PBEsol on HSE06 geometries run on wurtzite ZnO in P63mc, N on O's site next to N on O's site, charge +1, spin 1/2, about C1 symmetry, nucleus: Zn with 3 O at 1.92 to 1.93 Å and 1 N at 2.11 Å, 2.82 Å from the atom with the most spin (remark: this charge is never the stable one) finished: eQV_zz/h (⁶⁷Zn) = 40.9 MHz, Voronoi atomic spin population ρ = 0.028 electrons
HSE06 hybrid DFT run on InGaZnO4 in P2/m, Li on Zn's site next to Si on Ga's site, Ga and Zn ordered in rows, charge +1, spin 1/2, about C1 symmetry, nucleus: Zn with 4 O at 1.97 to 2.03 Å, 2.03 Å from the atom with the most spin finished: eQV_zz/h (⁶⁷Zn) = 13.4 MHz, EFG asymmetry parameter η = 0.45, Voronoi atomic spin population ρ = -0.001 electrons, net s-electron spin within the atom's projector augmented-wave sphere = -0.003 electrons, site-projected net spin of p character (PAW sphere) = -0.005 electrons, d-projected spin magnetization within the atom's PAW sphere = 0.007 electrons